First-principles data

Formula	Case	Method	Remark	Result
Al_Ti at the (101) twin boundary in C54 TiSi2	A = 0.80 nm² per solute, unit cell set with c > b > a	GGA-PBEsol	not checked against measurements	Rice-Wang strengthening energy per solute atom (positive = strengthening, negative = embrittling), solute in its most stable site on either fracture surface -1.50 eV
Al substituting for Ta at the (11-22) twin boundary in WC-type TaN	one solute atom per 0.84 nm²	RPBE	not checked against measurements	Rice-Wang strengthening energy per solute atom (positive = strengthening, negative = embrittling), solute in its most stable site on either fracture surface -1.11 eV
Σ3 (111)[1-10] symmetric tilt CSL boundary in CsCl-type RuAl with Al substituted by Co	solute concentration at the boundary of 1 atom/0.62 nm²	r²SCAN	not checked against measurements; the fracture surfaces are metastable	Rice-Wang strengthening energy per solute atom (positive = strengthening, negative = embrittling), solute in its most stable site on either fracture surface -0.38 eV; solute-induced change in work of separation, with the solute at its most stable site on either fracture surface -0.10 J/m²; FS segregation energy of the solute from a substitutional site in bulk RuAl, minimum-energy site on either fracture surface (negative = bound) -0.57 eV
substitutional Al on an Si site at the coincidence interface between tetragonal MoSi2(110) and Si-terminated cubic 3C-SiC(111)	0.71 nm² of interface per solute atom, surface cell ratio 4:9, relative rotation 0.1°, residual SiC strain -2% / -2.3%	RPBE	the same calculation in r2SCAN missed its lab check; an idealized interface, with no sites tried inside the SiC	Rice-Wang change in work of separation per solute atom, solute on the MoSi2 fracture surface (negative if embrittling) -0.17 eV
Ru at the coincidence interface of Rh(111) with Ta-terminated WC-type TaN(0001)	one solute atom per 1.00 nm², matched at 16:13 surface cells, rotated by 13.9°, TaN strained by 1.5% and 1.5%	r²SCAN	this method missed its lab check; an idealized interface, with no sites tried inside the TaN; the host has moments that may be an artifact; the conductor would break within itself first	free-surface minus interface segregation energy per solute atom (Rice-Wang, negative = embrittling), with the solute on the Rh fracture surface -0.19 eV; change in work of separation per area for cleavage that leaves the solute on rhodium -0.03 J/m²
Mg at the Σ11 (332)[1-10] symmetric tilt grain boundary of fcc Cu	solute concentration at the boundary of 1 atom/1.20 nm²	GGA-PBEsol	only its sign in r2SCAN was checked against measurements	Rice-Wang ΔW_sep per solute, no solute migration to a better surface site after cleavage (< 0 embrittling) -0.23 eV
Pd substituting for Cu at the (211) twin boundary in θ-CuAl2	one solute atom per 0.74 nm²	r²SCAN	not checked against measurements	Rice-Wang strengthening energy per solute atom (positive = strengthening, negative = embrittling), solute in its most stable site on either fracture surface -0.02 eV; solute-induced change in work of separation, with the solute at its most stable site on either fracture surface 0.00 J/m²; FS segregation energy of the solute from a substitutional site in bulk CuAl2, minimum-energy site on either fracture surface (negative = bound) -0.19 eV
Ti substituting for Si at the coincidence interface of tetragonal MoSi2(110) with Ti-terminated TiN(111)	0.71 nm² of interface per solute atom, surface cell ratio 4:9, relative rotation 0.1°, residual TiN strain 0.9% / 0.6%	r²SCAN	this method missed its lab check; an idealized interface, with no sites tried inside the TiN; the conductor would break within itself first	Rice-Wang change in work of separation per solute atom, solute on the MoSi2 fracture surface (negative if embrittling) -0.86 eV; change in work of separation per unit area, solute on the MoSi2 fracture surface -0.19 J/m²
interstitial F at the coincidence interface of B20 CoSi(001) with two sheets of graphene	one solute atom in 0.77 nm², cells matched 4:15 at the surfaces, in-plane twist 15°, graphene strains 0.8% and -3%	rev-vdW-DF2	the same calculation in r2SCAN missed its lab check; an idealized interface, with no sites tried inside the graphene; the interface was relaxed in a higher electronic state	change in ideal cleavage energy per impurity atom with the impurity staying on graphene (Rice–Wang, negative if weakening) 2.22 eV
Nb at the (11-21)[1-100] symmetric tilt grain boundary of hcp Ru	solute concentration at the boundary of 1 atom/0.84 nm²	GGA-PBEsol	only its sign in r2SCAN was checked against measurements	Rice-Wang strengthening energy per solute atom (positive = strengthening, negative = embrittling), solute in its most stable site on either fracture surface -0.48 eV
W substituting for Sc at the coincidence interface of Al3Sc(111) with N-terminated WC-type TaN(0001)	one solute atom per 0.87 nm², matched at 1:4 surface cells, rotated by 0°, TaN strained by -1.6% and -1.6%	GGA-PBEsol	the same calculation in r2SCAN missed its lab check; an idealized interface, with no sites tried inside the TaN; the conductor would break within itself first; the fracture surfaces are metastable	Rice-Wang change in work of separation per solute atom, solute on the Al3Sc fracture surface (negative if embrittling) -0.68 eV
W (bcc) sigma-5 (310)[001] symmetric tilt boundary containing Ta	solute concentration at the boundary of 1 atom/0.79 nm²	GGA-PBEsol	only its sign in r2SCAN was checked against measurements	Rice-Wang strengthening energy per solute atom (positive = strengthening, negative = embrittling), solute in its most stable site on either fracture surface -0.23 eV
interfacial P in the Ru(0001)/Ti(0001) coincidence cell	1.01 nm² of interface per solute atom, supercell with 16:13 surface cells, rotation angle 13.9°, in-plane strains in Ti of 2.2% and 2.2%	GGA-PBEsol	the same calculation in r2SCAN missed its lab check; an idealized interface, with no sites tried inside the Ti; a lower structure may exist; the conductor would break within itself first	free-surface minus interface segregation energy per solute atom (Rice-Wang, negative = embrittling), with the solute on the Ti fracture surface -0.85 eV
Cu substituting for Ti at the Σ13 (510)[001] symmetric tilt grain boundary in rock-salt TiN	solute concentration at the boundary of 1 atom/0.91 nm²	RPBE	not checked against measurements	Rice-Wang strengthening energy per solute atom (positive = strengthening, negative = embrittling), solute in its most stable site on either fracture surface -0.62 eV
Al-terminated θ-CuAl2(001)/TiN(001) coincidence interface with Mg on the Al site	0.72 nm² of interface per solute atom, surface cell ratio 1:4, relative rotation 0°, residual TiN strain 0.3% / 0.3%	r²SCAN	this method missed its lab check; an idealized interface, with no sites tried inside the TiN	Rice-Wang change in work of separation per solute atom, solute on the TiN fracture surface (negative if embrittling) 1.82 eV; change in work of separation per unit area, solute on the TiN fracture surface 0.40 J/m²
Ni at the coincidence boundary between Rh (111) and TiN (001)	1.00 nm² of interface per solute atom, surface cell ratio 16:11, relative rotation 4.3°, residual TiN strain 2.4% / -0.8%	r²SCAN	this method missed its lab check; an idealized interface, with no sites tried inside the TiN; the host has moments that may be an artifact	Rice-Wang change in work of separation per solute atom, solute on the TiN fracture surface (negative if embrittling) 2.13 eV; change in work of separation per unit area, solute on the TiN fracture surface 0.34 J/m²